According to r2SCAN meta-GGA, the (210) facet of orthorhombic CoGeV (Pnma) (terminated by Ge over V) has a moment within spheres of topmost atoms (V) of 1.30 μB and a moment within spheres of topmost atoms (Co) of 1.28 μB.

According to HSE06 hybrid DFT, the (001) surface of Ag(AsF6)F (Pnma) (ending in 2 F over F, As (out of AsF2), F, 2 F (out of AsF2) and F, from the bulk band edges) (remark: The electron affinity lies outside the usual range, so it may be wrong) has an ionization potential of 12.05 eV.

According to r2SCAN meta-GGA, the (010) facet of orthorhombic Al₈Fe₂La (Pbam) (terminated by Al over LaAl) has a tensile surface stress averaged over directions of 0.9 N/m.

At the r2SCAN with HSE06 band edges level, a Li_Ca center in tetragonal AsCa₄OP (I4mm) (site 4b at 0 0.5 0.17, in the growth that favours it most) shows a formation energy with Fermi level in mid gap of 0.21 eV.

At the HSE06 hybrid DFT level, the (110) facet of monoclinic CaF₈Sb₂ (C2/m) (terminated by F over F and Sb, from the bulk band edges) shows an electron affinity of 1.17 eV.

At the r2SCAN meta-GGA level, the (Hᵢ–Li_Ga) defect complex in beta-Ga₂O₃ (C2/m) (remark: the host may rearrange around Li_Ga–H_i(+2)) shows a transition level above valence band (+2/+1) of -0.51 eV.

According to r2SCAN+rVV10 with HSE06 band edges, a v_Te center in trigonal Ge₃SeTe₂ (P3̄m1) (remark: further charges may be stable) has a transition level above valence band (+2/0) of 0.09 eV and a transition level below conduction band (+2/0) of 0.34 eV.

According to r2SCAN on a learned potential's paths, diffusion of interstitial Cu in epsilon-Cu₃Sn (Cmcm) (path: the easiest) has a migration barrier of 0.06 eV.

At the HSE06 hybrid DFT level, the (v_O–Al_Y) defect complex in cubic O₃Y₂ (Ia3̄) shows a binding energy (positive if they attract) (Al_Y(0) + v_O(+2) → Al_Y–v_O(+2)) of 1.18 eV, a binding energy (positive if they attract) (Al_Y(0) + v_O(+1) → Al_Y–v_O(+1)) of 0.67 eV, a binding energy (positive if they attract) (Al_Y(0) + v_O(0) → Al_Y–v_O(0)) of 0.41 eV, a binding energy (positive if they attract) (Al_Y(-1) + v_O(0) → Al_Y–v_O(-1)) of 0.58 eV and a binding energy (positive if they attract) (Al_Y(-1) + v_O(-1) → Al_Y–v_O(-2)) of 0.65 eV.

At the r2SCAN meta-GGA level, the (001) facet of monoclinic AsMgPSi (Cc) (terminated by a half-occupied layer of MgSi over AsP) shows a mean surface energy of 1.06 J/m², a filled surface states above valence top of 0.20 eV, an empty surface states below conduction bottom of 0.30 eV and a mean tensile surface stress averaged over directions of 1.2 N/m.

According to r2SCAN with HSE06 band edges, a Te_Ba center in triclinic Ba₂O₉P₂Te (P1̄) (site 2i at 0.37 0.81 0.42) has a transition level above valence band (+2/+1) of 2.55 eV, a transition level below conduction band (+2/+1) of 2.61 eV, a transition level above valence band (+1/0) of 2.63 eV, a transition level below conduction band (+1/0) of 2.53 eV, a transition level above valence band (0/-1) of 3.58 eV and a transition level below conduction band (0/-1) of 1.58 eV.

At the DD-RSH-CAM level, a v_P center in tetragonal CdMgP₄Si₂ (I4̄) shows a transition level above valence band (0/-1) of 1.45 eV and a transition level below conduction band (0/-1) of 0.76 eV.

At the r2SCAN meta-GGA level, the (100) facet of cubic Na₄Si₂₃ (Pm3̄n) (terminated by Na (out of Na₃Si₆) over 2 Si) shows a work function of 3.34 eV.

According to HSE06 hybrid DFT, the (W_Hf–Si_Hf) defect complex in monoclinic HfO₄Zr (Pc) (an ordered alloy) has a net spin moment (charge +3) of 1 μB, a net spin moment (charge +2) of 0 μB, a net spin moment (charge +1) of 1 μB, a net spin moment (charge 0) of 2 μB and a net spin moment (charge -1) of 3 μB.

According to r2SCAN meta-GGA, a random alloy of CuB0.25Fe0.75S2 (I-42d) has a formation energy of -0.50 eV per atom.

At the DD-RSH-CAM level, Se vacancy in Cu2MgSiSe4 (Pmn21) (site 2a at 0 0.35 0.89) (remark: further charges may be stable) shows a transition level above valence band (+2/+1) of 0.60 eV, a transition level below conduction band (+2/+1) of 2.31 eV, a transition level above valence band (+1/0) of 0.77 eV and a transition level below conduction band (+1/0) of 2.15 eV.